Simulation summary

tetragonal MoNNb (100) in P4/nmm, No. 129, 6.1 Å film by HISS → DOS within ~0.2 eV of EF 0.444 states/eV per atom